RPBE gives the B interstitial at a (131) twin boundary in C54-phase TiSi₂ (1.37 solutes/nm², a < b < c setting) (remark: not checked against measurements) an E_seg at the most stable site vs. the same site type in bulk TiSi₂ (negative if bound) of -0.31 eV.